First-principles data

- the (20-25) twin boundary in WC-type WC: r²SCAN (remark: a lower structure may exist) r_void,max (void center to nearest nucleus) 1.99 angstrom
- single Cu interstitial in amorphous SiOₓ, x = 1.75, charge state +1, averaged over cells: r²SCAN (remark: the glass is a bond-switching model) M_tot at the migration TS 0 μB, NN distance of Cu (migration transition state, TS) 2.04 angstrom, network deformation energy of the glass in the activated state of the diffusion hop 0.55 eV